Formula  Symmetry  System  Theory  Remark  Result
one HF molecule on free-standing graphene with a six-atom hole (one ring) whose 6 rim atoms are replaced by N  -  -  RPBE-D3(0) on r2SCAN+rVV10 geometries  r2SCAN+rVV10 missed its lab check on the few such cases measured  adsorption energy at the physisorption minimum (negative for binding) -0.510 eV
amorphous In-Ga-Zn oxide (In:Ga:Zn = 2:2:1)  -  In atom (bonded to 6 O at 2.17 to 2.22 Å), defect-free, quenched sample 7  LAK on r2SCAN geometries  such values missed their lab check, which had only other elements; a learned potential made the glass  quadrupole coupling constant C_Q of ¹¹⁵In -54 MHz
sinoite (disilicon dinitride oxide)  -  vacancy-nitrogen pair (V_O–N_O), charge -1, atom: Si with 4 N at 1.62 to 1.77 Å, 1.6 Å from the defect  HSE06 ΔSCF on r2SCAN geometries  such values missed their lab check; the frozen core may make Si's shifts 10 to 20% too large  ΔBE(Si 2p) vs. defect-free bulk -1.97 eV
4H-SiC  P63mc  Ti on C's site, 4H polytype, hexagonal (h) C site, charge +2, Ti relaxed off the site, like an interstitial beside a vacancy  hybrid DFT (HSE06)  from a small supercell, whose images affect the defect strongly  smallest eigenvalue of the on-site force-constant matrix of Ti 20.9 eV/Å²; Ti self-force constant in the principal direction of intermediate stiffness 28.7 eV/Å²; largest eigenvalue of the on-site force-constant matrix of Ti 32.6 eV/Å²
bare W(110)  -  tricarbonyl(trimethylenemethane)ruthenium adsorbed on a full inhibitor layer of (dimethylamino)trimethylsilane (bound by SiMe3(NMe2) → SiC5H14N* + ½ H2; 2.0 per nm²), less one molecule per cell,, 1.48 nm² cell  r2SCAN+rVV10  not checked against measurements  adsorption energy for molecular (undissociated) adsorption, negative if favorable -5.18 eV
adsorbed SiH3OH on Mo(321)  -  -  rev-vdW-DF2  this method missed its lab check; some starts fell apart, so it may be short-lived  adsorbate binding energy (negative = attractive) -2.40 eV; E_f [H2O(g)/SiH4(g)/H2(g) reference] -3.04 eV
clean Si(001)-2x1, one subsurface Ga just under the site  -  reaction AsH3(g) → AsH2* + H* (dissociative adsorption) at the two atoms of one dimer (bare Si and bare Si), 2.36 nm² surface cell  rev-vdW-DF2//r2SCAN+rVV10  r2SCAN+rVV10 missed its lab check on barriers  transition-state energy relative to the separated reactants -0.26 eV; reverse barrier 1.94 eV
amorphous HfO2 bearing 6.7 OH groups per square nanometer  -  O atom (in CO2; bonded to C; accepting an H bond from O) of reacted CO2 (turned into CHO3 (with OH from the slab, on Hf)), at a coverage of 0.84/nm²  r2SCAN ΔSCF on r2SCAN+rVV10 geometries  its lab check passed, but had no case like this; one small patch, and a learned potential made the glass; other products may be lower  BE(O 1s) relative to E_vac of the surface prior to adsorption (single-line experimental calibration) 535.89 eV; O 1s binding energy shift relative to the substrate peak 1.54 eV; O 1s CLS in the initial-state approximation, relative to the substrate peak 0.03 eV; relaxation contribution to the O 1s chemical shift with respect to the substrate peak 1.51 eV
gas-phase reaction AlF3(NHMe2) → AlF3 + HNMe2  -  -  a collision-limit estimate on ωB97M(2)//PBE0-D3(BJ)  not checked against measurements  upper-limit estimate of log10(k∞ / s⁻¹) at T = 200 °C -2.5; upper-limit estimate of log10(k∞ / s⁻¹) at T = 300 °C 1.1; upper-limit estimate of log10(k∞ / s⁻¹) at T = 400 °C 3.6
bixbyite indium sesquioxide  -  silver atom occupying an indium lattice site (Ag_In), Wyckoff 24d, CN = 6 (O), d_avg = 2.19 Å  DFT (r2SCAN)  -  closest silver–oxygen distance, charge state +2 2.03 angstrom; off-center displacement of Ag (charge state +2) 0.04 angstrom; closest silver–oxygen distance, charge state +1 2.02 angstrom; off-center displacement of Ag (charge state +1) 0.05 angstrom; closest silver–oxygen distance, charge state 0 2.00 angstrom; off-center displacement of Ag (charge state 0) 0.14 angstrom
Ca-doped polar orthorhombic HfO2 (Pca2₁) with Ca on 3.12% of cation sites and charge-compensating vacancies on 1.56% of O sites  -  (111) layer under equibiaxial strain of -1%, one Hf31CaO63 special quasi-random cell, domain-wall-free polarization reversal through the tetragonal phase  r2SCAN+rVV10  not checked against measurements  energy barrier to polarisation reversal, ΔEb 69.9 meV per formula unit; E_reversed − E_initial (dopants fixed in place) 20.6 meV per formula unit; ferroelectric polarization Ps along c, half of the total reversal 2P_s 51.3 μC/cm²; projection of the spontaneous electric polarisation onto the film normal 30.2 μC/cm²
rutile germanium oxide  P42/mnm  gallium in an interstitial position (Ga_i), at the energy minimum of the migration path  DFT (r2SCAN)  a rival form or path lies close; not checked against measurements  min eig(Pij), elastic dipole tensor, q = +3, EF − E_VBM = 0 (positive for expansion) 23.9 eV; middle principal elastic dipole moment at charge +3, Fermi level at VBM (sign convention: positive expands the crystal) 24.0 eV; largest principal elastic dipole component, q = +3, Fermi level referenced to and set at the VBM (positive sign for lattice dilation) 42.3 eV